DFT results

According to harmonic transition-state theory on rev-vdW-DF2, the conversion of cyclo[CH(SiCl3)CHCHCHCH]* to cyclo[CH(SiCl2)CHCHCHCH]* + Cl* over IrSi(011) (Si-terminated, axes chosen so that b < a < c) (remark: this method missed its lab check on barriers; the barrier may be too low, as DFT didn't follow the whole path) has a log10(k_1/s⁻¹), forward step, T = 200 °C of -2.7, a log10(k_1/s⁻¹), forward step, T = 300 °C of 0.1, a log10(k_1/s⁻¹), forward step, T = 400 °C of 2.0, a log10 k_b (s⁻¹ per site, unit coverages) at 300 °C of -14.6 and a log10 of the reaction probability per gas-surface collision at 300 °C of -3.8.

According to harmonic transition-state theory on optB88-vdW//rev-vdW-DF2, bond cleavage in SiH2I2* yielding SiH2I* and I* on the Ni/Si-terminated (111) facet of NiSi decorated with Si adatoms at 2.6 nm⁻² (1.16 nm² of surface per periodic cell) (remark: the same calculation in rev-vdW-DF2 missed its lab check on clean surfaces' barriers) has a log10(k_1/s⁻¹), forward step, T = 200 °C of 7.5, a log10(k_1/s⁻¹), forward step, T = 300 °C of 8.3, a log10(k_1/s⁻¹), forward step, T = 400 °C of 8.9, a log10 k_b (s⁻¹ per site, unit coverages) at 300 °C of 0.7 and a log10 of the reaction probability per gas-surface collision at 300 °C of -2.5.

At the harmonic transition-state theory on optB88-vdW//rev-vdW-DF2 level, the reaction Rh(CH2CHCHCH2)* → Rh(CH2CHCCH2)* + H* on Rh(211) (remark: the same calculation in rev-vdW-DF2 missed its lab check on barriers) shows a log10(k_1/s⁻¹), forward step, T = 200 °C of 4.6, a log10(k_1/s⁻¹), forward step, T = 300 °C of 6.0, a log10(k_1/s⁻¹), forward step, T = 400 °C of 7.0 and a log10 k_b (s⁻¹ per site, unit coverages) at 300 °C of 6.8.

According to harmonic transition-state theory on optB88-vdW//rev-vdW-DF2, the reaction Ni(tmeda)* → Ni(CH3N(CH3)CH2CHN(CH3)CH3)* + H* on Ni-terminated δ-Ni2Si(100) (axes b < a < c) (tmeda: tetramethylethylenediamine) (remark: the same calculation in rev-vdW-DF2 missed its lab check on barriers; the barrier may be too low, as DFT didn't follow the whole path) has a log10(k_1/s⁻¹), forward step, T = 200 °C of 1.5, a log10(k_1/s⁻¹), forward step, T = 300 °C of 3.5, a log10(k_1/s⁻¹), forward step, T = 400 °C of 5.0 and a log10 k_b (s⁻¹ per site, unit coverages) at 300 °C of 5.8.

According to harmonic transition-state theory on RPBE//rev-vdW-DF2, IrF6(ads) → IrF5(ads) + F(ads) on Ir(111) at a CH3 precoverage of 5.8 nm⁻² (1.03 nm² of surface per periodic cell) (remark: the saddle has no imaginary mode on a rigid slab; may be too fast, as any rise to the separated fragments isn't counted) has a log10(k_1/s⁻¹), forward step, T = 200 °C of 3.9, a log10(k_1/s⁻¹), forward step, T = 300 °C of 5.4, a log10(k_1/s⁻¹), forward step, T = 400 °C of 6.4 and a log10 of the reactive sticking probability at 300 °C, assuming no blocking by the layer of -5.6.

According to harmonic transition-state theory on RPBE//rev-vdW-DF2, the reaction Ru(C6H6)(tmm)* + O* → Ru(CH2C(CH)CH2)(C6H6)* + OH* on Ru(0001) (tmm: trimethylenemethane) has a log10 of the forward reaction rate per site in s⁻¹ at unit coverages and 200 °C of 0.1, a log10 of the forward reaction rate per site in s⁻¹ at unit coverages and 300 °C of 2.2, a log10 of the forward reaction rate per site in s⁻¹ at unit coverages and 400 °C of 3.7 and a log10 k_b (s⁻¹ per site, unit coverages) at 300 °C of -10.2.

According to harmonic transition-state theory on RPBE//rev-vdW-DF2, SiHF(ads) → SiF(ads) + H(ads) on the W(110) surface has a log10(k_1/s⁻¹), forward step, T = 200 °C of 12.9, a log10(k_1/s⁻¹), forward step, T = 300 °C of 12.9, a log10(k_1/s⁻¹), forward step, T = 400 °C of 12.9 and a log10 k_b (s⁻¹ per site, unit coverages) at 300 °C of 9.1.

According to harmonic transition-state theory on optB88-vdW//rev-vdW-DF2, the surface step C2H5* + O* → CH3CH* + OH* on the (0001) face of cobalt (remark: the same calculation in rev-vdW-DF2 missed its lab check on barriers) has a log10 of the forward reaction rate per site in s⁻¹ at unit coverages and 200 °C of 1.8, a log10 of the forward reaction rate per site in s⁻¹ at unit coverages and 300 °C of 3.8, a log10 of the forward reaction rate per site in s⁻¹ at unit coverages and 400 °C of 5.2 and a log10 k_b (s⁻¹ per site, unit coverages) at 300 °C of 4.3.

At the harmonic transition-state theory on RPBE//rev-vdW-DF2 level, the reaction Mo((CH3)3CN)(N(CH3)2)* → Mo((CH3)3CN)* + N(CH3)2* on Si-terminated hexagonal MoSi2(10-11) (remark: the surface itself rearranges; no saddle, and the path may rise further) shows a log10(k_1/s⁻¹), forward step, T = 200 °C of 13.0, a log10(k_1/s⁻¹), forward step, T = 300 °C of 13.1, a log10(k_1/s⁻¹), forward step, T = 400 °C of 13.1 and a log10 k_b (s⁻¹ per site, unit coverages) at 300 °C of 5.5.

According to harmonic transition-state theory on RPBE//rev-vdW-DF2, the reaction Al(CH3CH(CH2)CH3)2(Me-amd)* → Al(CH3CH(CH2)CH3)(Me-amd)* + CH3CH(CH2)CH3* on Al/Ni-terminated NiAl(110) (Me-amd: N,N'-dimethylacetamidinate) (remark: the reactant is unbound in this method, so this means little) has a log10(k_1/s⁻¹), forward step, T = 200 °C of 10.1, a log10(k_1/s⁻¹), forward step, T = 300 °C of 10.7 and a log10(k_1/s⁻¹), forward step, T = 400 °C of 11.1.

At the harmonic transition-state theory on r²SCAN+rVV10//rev-vdW-DF2 level, splitting of chemisorbed CH3CH2CH2N(CH3)CH3 into adsorbed CH3CHCH2N(CH3)CH3 and a hydrogen adatom on Al-terminated θ-CuAl2(001) (remark: the same calculation in rev-vdW-DF2 missed its lab check on barriers) shows a log10(k_1/s⁻¹), forward step, T = 200 °C of 0.6, a log10(k_1/s⁻¹), forward step, T = 300 °C of 2.6, a log10(k_1/s⁻¹), forward step, T = 400 °C of 4.0, a log10 k_b (s⁻¹ per site, unit coverages) at 300 °C of 2.5 and a log10 of the reaction probability per gas-surface collision at 300 °C of -6.1.

At the harmonic transition-state theory on optB88-vdW//rev-vdW-DF2 level, the reaction Al(MeCp)I* → Al(MeCp)* + I* on Al/Sc-terminated Al3Sc(111) (remark: the same calculation in rev-vdW-DF2 missed its lab check on barriers; an adsorbate has partly split) shows a log10(k_1/s⁻¹), forward step, T = 200 °C of 11.9, a log10(k_1/s⁻¹), forward step, T = 300 °C of 12.0 and a log10(k_1/s⁻¹), forward step, T = 400 °C of 12.1.

At the harmonic transition-state theory on r²SCAN+rVV10//rev-vdW-DF2 level, the reaction CHCCHCHC* → CHCCH* + CHC* on Cu(111) (remark: the same calculation in rev-vdW-DF2 missed its lab check on barriers) shows a log10(k_1/s⁻¹), forward step, T = 200 °C of -2.7, a log10(k_1/s⁻¹), forward step, T = 300 °C of 0.3, a log10(k_1/s⁻¹), forward step, T = 400 °C of 2.4 and a log10 k_b (s⁻¹ per site, unit coverages) at 300 °C of 5.8.

At the harmonic transition-state theory on optB88-vdW//rev-vdW-DF2 level, the bond-breaking step that turns adsorbed CH3N(CH2)CH3 into adsorbed CH3N(CH2)CH2 plus hydrogen adatom on Al/Ir-terminated IrAl(110) (remark: the same calculation in rev-vdW-DF2 missed its lab check on barriers) shows a log10(k_1/s⁻¹), forward step, T = 200 °C of 6.6, a log10(k_1/s⁻¹), forward step, T = 300 °C of 7.6, a log10(k_1/s⁻¹), forward step, T = 400 °C of 8.4 and a log10 k_b (s⁻¹ per site, unit coverages) at 300 °C of 3.2.

At the harmonic transition-state theory on optB88-vdW//rev-vdW-DF2 level, the reaction Ta(cyclo[CCHCHCHCH])(CO)4* → Ta(CO)4* + cyclo[CCHCHCHCH]* on Si-terminated TaSi2(10-12) (remark: the same calculation in rev-vdW-DF2 missed its lab check on barriers; the surface itself rearranges; the barrier may be far too high, as the path may not begin at the reactant's lowest pose) shows a log10(k_1/s⁻¹), forward step, T = 200 °C of 5.4, a log10(k_1/s⁻¹), forward step, T = 300 °C of 7.3, a log10(k_1/s⁻¹), forward step, T = 400 °C of 8.6 and a log10 k_b (s⁻¹ per site, unit coverages) at 300 °C of 2.6.

According to harmonic transition-state theory on r²SCAN+rVV10//rev-vdW-DF2, the reaction Mo(CO)6* + O* → Mo(CO)5* + CO2* on Mo(110) precovered with 4.6 O per nm² (1.75 nm² cell) (remark: the same calculation in rev-vdW-DF2 missed its lab check on clean surfaces' barriers; the barrier may be too high, as the path starts above the reactants' lowest state; may be too fast, as any rise to the separated fragments isn't counted) has a log10 of the forward reaction rate per site in s⁻¹ at unit coverages and 200 °C of -8.1, a log10 of the forward reaction rate per site in s⁻¹ at unit coverages and 300 °C of -4.5 and a log10 of the forward reaction rate per site in s⁻¹ at unit coverages and 400 °C of -2.0.

At the harmonic transition-state theory on RPBE//rev-vdW-DF2 level, the reaction Ti(NH2)(Cp)* → Ti(Cp)* + NH2* on N/Ti-terminated TiN(100) shows a log10(k_1/s⁻¹), forward step, T = 200 °C of -3.2, a log10(k_1/s⁻¹), forward step, T = 300 °C of -0.3, a log10(k_1/s⁻¹), forward step, T = 400 °C of 1.7 and a log10 k_b (s⁻¹ per site, unit coverages) at 300 °C of 8.8.

According to harmonic transition-state theory on rev-vdW-DF2, the ligand dissociation step Ni(cyclo[CCHCHCHCH])(NO)(ad) → cyclo[CCHCHCHCH](ad) + Ni(NO)(ad) on the Si-terminated (111) facet of NiSi2 (remark: this method missed its lab check on barriers) has a log10(k_1/s⁻¹), forward step, T = 200 °C of 0.3, a log10(k_1/s⁻¹), forward step, T = 300 °C of 3.1, a log10(k_1/s⁻¹), forward step, T = 400 °C of 5.0 and a log10 k_b (s⁻¹ per site, unit coverages) at 300 °C of 4.9.

According to harmonic transition-state theory on r²SCAN+rVV10//rev-vdW-DF2, the reaction cyclo[CH2CH2CH2CH2CH2]* → cyclo[CH2CH2CH2CH2CH]* + H* on Si-terminated TiSi(210) (axes b < c < a) (remark: the same calculation in rev-vdW-DF2 missed its lab check on barriers) has a log10(k_1/s⁻¹), forward step, T = 200 °C of 2.3, a log10(k_1/s⁻¹), forward step, T = 300 °C of 3.9, a log10(k_1/s⁻¹), forward step, T = 400 °C of 5.0, a log10 k_b (s⁻¹ per site, unit coverages) at 300 °C of 7.7 and a log10 of the reaction probability per gas-surface collision at 300 °C of -7.4.

At the harmonic transition-state theory on r²SCAN+rVV10//rev-vdW-DF2 level, the formation of B* and O* from BO* on the Ru/Si-terminated (110) slab of RuSi in its CsCl-type phase (remark: the same calculation in rev-vdW-DF2 missed its lab check on barriers; the surface itself rearranges) shows a log10(k_1/s⁻¹), forward step, T = 200 °C of -12.1, a log10(k_1/s⁻¹), forward step, T = 300 °C of -7.9, a log10(k_1/s⁻¹), forward step, T = 400 °C of -5.0 and a log10 k_b (s⁻¹ per site, unit coverages) at 300 °C of 3.3.

According to harmonic transition-state theory on optB88-vdW//rev-vdW-DF2, the surface reaction Ru(cyclo[C(CHCH3)CHCHCHCH])(ads) → Ru(ads) + cyclo[C(CHCH3)CHCHCHCH](ads) on RuAl(100) (Al termination) (remark: the same calculation in rev-vdW-DF2 missed its lab check on barriers; DFT didn't follow the whole path; the saddle is mainly another motion than the bond's breaking) has a log10(k_1/s⁻¹), forward step, T = 200 °C of 2.4, a log10(k_1/s⁻¹), forward step, T = 300 °C of 4.3, a log10(k_1/s⁻¹), forward step, T = 400 °C of 5.6 and a log10 k_b (s⁻¹ per site, unit coverages) at 300 °C of 7.8.

According to harmonic transition-state theory on rev-vdW-DF2, the splitting of surface-bound CCCC into 2 surface-bound C2 fragments on silicon-terminated NbSi2(10-12) (remark: this method missed its lab check on barriers) has a log10(k_1/s⁻¹), forward step, T = 200 °C of -0.6, a log10(k_1/s⁻¹), forward step, T = 300 °C of 1.9, a log10(k_1/s⁻¹), forward step, T = 400 °C of 3.7 and a log10 k_b (s⁻¹ per site, unit coverages) at 300 °C of 8.8.

At the harmonic transition-state theory on optB88-vdW//rev-vdW-DF2 level, the reaction C2H6* → 2 CH3* on N-terminated ε-TaN(10-11) (remark: the same calculation in rev-vdW-DF2 missed its lab check on barriers) shows a log10(k_1/s⁻¹), forward step, T = 200 °C of -5.2, a log10(k_1/s⁻¹), forward step, T = 300 °C of -2.1, a log10(k_1/s⁻¹), forward step, T = 400 °C of 0.1, a log10 k_b (s⁻¹ per site, unit coverages) at 300 °C of -11.2 and a log10 of the reaction probability per gas-surface collision at 300 °C of -12.3.

According to harmonic transition-state theory on optB88-vdW//rev-vdW-DF2, the splitting of surface-bound SiCl3N(C(CH3)(NCH3))(CH3) into surface-bound SiCl2N(C(CH3)(NCH3))(CH3) and one chlorine adatom on the CoSi(100) face terminated by both cobalt and silicon (remark: the same calculation in rev-vdW-DF2 missed its lab check on barriers; a lower, chelated state may have been missed; DFT didn't follow the whole path) has a log10(k_1/s⁻¹), forward step, T = 200 °C of 9.5, a log10(k_1/s⁻¹), forward step, T = 300 °C of 10.0 and a log10(k_1/s⁻¹), forward step, T = 400 °C of 10.3.

At the harmonic transition-state theory on r²SCAN+rVV10//rev-vdW-DF2 level, the conversion of adsorbed AlH(CH3)2Br and adsorbed TiBr3 into adsorbed Al(CH3)2Br and adsorbed TiHBr3 on Al-terminated Al3Ti(110) (remark: the same calculation in rev-vdW-DF2 missed its lab check on barriers; may include the slab's own magnetism; the program warned about an electronic state; the path may rise further; only an estimate, as no saddle converged; further bonds break past the saddle) shows a log10 of the forward reaction rate per site in s⁻¹ at unit coverages and 200 °C of 5.5, a log10 of the forward reaction rate per site in s⁻¹ at unit coverages and 300 °C of 6.8 and a log10 of the forward reaction rate per site in s⁻¹ at unit coverages and 400 °C of 7.7.

At the harmonic transition-state theory on RPBE//rev-vdW-DF2 level, the conversion of surface-bound cyclo[C(CH2)CHCHCHCH] to surface-bound cyclo[C(CH2)CCHCHCH] and one hydrogen adatom on the scandium/silicon-terminated (010) face of ScSi (cell edges c < a < b) shows a log10(k_1/s⁻¹), forward step, T = 200 °C of -4.3, a log10(k_1/s⁻¹), forward step, T = 300 °C of -1.3, a log10(k_1/s⁻¹), forward step, T = 400 °C of 0.8, a log10 k_b (s⁻¹ per site, unit coverages) at 300 °C of 3.4 and a log10 of the reaction probability per gas-surface collision at 300 °C of -1.3.

At the harmonic transition-state theory on r²SCAN+rVV10//rev-vdW-DF2 level, the reaction CH3CH2C* → CH3CHC* + H* on Pt(111) (remark: the same calculation in rev-vdW-DF2 missed its lab check on barriers) shows a log10(k_1/s⁻¹), forward step, T = 200 °C of 4.8, a log10(k_1/s⁻¹), forward step, T = 300 °C of 6.2, a log10(k_1/s⁻¹), forward step, T = 400 °C of 7.2 and a log10 k_b (s⁻¹ per site, unit coverages) at 300 °C of 5.6.

At the harmonic transition-state theory on RPBE//rev-vdW-DF2 level, the reaction CoCl2* + H* → CoCl* + HCl* on Si-terminated CoSi2(111) (remark: the saddle is only one stage's, and another may be higher; DFT didn't follow the whole path) shows a log10 of the forward reaction rate per site in s⁻¹ at unit coverages and 200 °C of 3.9, a log10 of the forward reaction rate per site in s⁻¹ at unit coverages and 300 °C of 5.7, a log10 of the forward reaction rate per site in s⁻¹ at unit coverages and 400 °C of 6.9 and a log10 k_b (s⁻¹ per site, unit coverages) at 300 °C of 10.9.

At the harmonic transition-state theory on rev-vdW-DF2 level, the Langmuir–Hinshelwood step cyclo[C(CHCH)CHCHCHCH](a) + O(a) → cyclo[C(CHC)CHCHCHCH](a) + OH(a) over Ni(111) (remark: this method missed its lab check on barriers) shows a log10 of the forward reaction rate per site in s⁻¹ at unit coverages and 200 °C of 1.0, a log10 of the forward reaction rate per site in s⁻¹ at unit coverages and 300 °C of 3.1, a log10 of the forward reaction rate per site in s⁻¹ at unit coverages and 400 °C of 4.7 and a log10 k_b (s⁻¹ per site, unit coverages) at 300 °C of 4.6.

At the harmonic transition-state theory on r²SCAN+rVV10//rev-vdW-DF2 level, the reaction Co(CH3C(O)CHC(CH2)O)(acac)2* → Co(acac)2* + CH3C(O)CHC(CH2)O* on Al/Co-terminated CoAl(110) (acac: acetylacetonate) (remark: the same calculation in rev-vdW-DF2 missed its lab check on barriers; close to its periodic image, so may depend on the cell's size; the energy of spin polarization is rev-vdW-DF2's; may be too high, as its change with spin is borrowed; no saddle was found on the path; the slab's lower magnetic state isn't used) shows a log10(k_1/s⁻¹), forward step, T = 200 °C of 10.7, a log10(k_1/s⁻¹), forward step, T = 300 °C of 11.3 and a log10(k_1/s⁻¹), forward step, T = 400 °C of 11.8.